{"formula": "InAt3", "sg": "C2/m, No. 12", "xc": "DFT (LDA)", "formation energy [eV/atom]": -0.55}
{"formula": "MoHf2N3", "sg": "Immm, No. 71", "xc": "hybrid DFT (HSE06)", "formation energy [eV/atom]": -1.27}
{"formula": "silica", "sg": "I-42d, No. 122", "xc": "DFT (LDA)", "formation energy [eV/atom]": -3.14, "observed": "SiO2 (alpha, P3121): formation enthalpy -910.94 kJ/mol, or -3.1471 eV/atom (298 K)"}
{"formula": "CdZn5S2Se4", "sg": "P1, No. 1", "xc": "DFT (r2SCAN)", "formation energy [eV/atom]": -0.87}
{"formula": "ScSrNaF6", "sg": "P312, No. 149", "xc": "DFT (LDA)", "formation energy [eV/atom]": -3.88}
{"formula": "ordered Ga0.5Al0.5P", "sg": "C2/m, No. 12", "xc": "vdW-DF-C09", "formation energy [eV/atom]": -0.29}
{"formula": "MgPdGa", "sg": "P-6m2", "xc": "RPA@r2SCAN", "remark": "doubtful: it includes the strain energy of another functional's geometry", "formation energy [eV/atom]": -0.57}
{"formula": "ordered Ta0.5Nb0.5PtPd4", "sg": "C2/m, No. 12", "xc": "DFT-PBEsol", "formation energy [eV/atom]": -0.44}
{"formula": "Ir3Cu3V2", "sg": "P-6m2, No. 187", "xc": "DFT-PBEsol", "formation energy [eV/atom]": -0.21}
{"formula": "GaRuSr2", "sg": "R3m, No. 160", "xc": "DFT (r2SCAN)", "formation energy [eV/atom]": -0.23}
{"formula": "MgNa2SiS4", "sg": "I-42m, No. 121", "xc": "hybrid DFT (HSE06)", "formation energy [eV/atom]": -1.20}
{"formula": "H2InI5", "sg": "P1, No. 1", "xc": "rVV10", "formation energy [eV/atom]": -0.51}
{"formula": "inverse perovskite AlSc3N", "xc": "DFT (LDA)", "formation energy [eV/atom]": -1.28}
{"formula": "ZnCd5Se4Te2", "sg": "P3m1, No. 156", "xc": "DFT-PBEsol", "formation energy [eV/atom]": -0.48}
{"formula": "SnIn2Au2Sb", "sg": "P-4m2, No. 115", "xc": "DFT (r2SCAN)", "formation energy [eV/atom]": -0.13}
{"formula": "ordered Zr1.5Ti0.5BiSb", "sg": "P3m1, No. 156", "xc": "DFT (LDA)", "formation energy [eV/atom]": -0.53}
{"formula": "CoIrZrMg", "sg": "F-43m, No. 216", "xc": "hybrid DFT (HSE06)", "formation energy [eV/atom]": -0.49}
{"formula": "CaHfN2", "sg": "R-3m", "xc": "SOGGA", "formation energy [eV/atom]": -0.93}
{"formula": "AgZn5Au2La4", "sg": "Fmm2, No. 42", "xc": "rMS-RPBEl", "remark": "doubtful: it includes the strain energy of another functional's geometry", "formation energy [eV/atom]": -0.52}
{"formula": "GePtO4", "sg": "Cmmm, No. 65", "xc": "hybrid DFT (HSE06)", "remark": "doubtful: it includes the strain energy of another functional's geometry", "formation energy [eV/atom]": -1.11}
{"formula": "TiV2Sn", "sg": "Ama2", "xc": "DFT (r2SCAN)", "formation energy [eV/atom]": -0.14}
{"formula": "Sn2WZrS8", "sg": "C2/m, No. 12", "xc": "hybrid DFT (HSE06)", "formation energy [eV/atom]": -0.69}
{"formula": "PbGe2", "sg": "P-3m1, No. 164", "xc": "DFT-PBEsol", "formation energy [eV/atom]": 0.22}
{"formula": "Ga3Tl3S3Te2Se", "sg": "P31m, No. 157", "xc": "HSE06+D3(BJ)", "formation energy [eV/atom]": -0.33}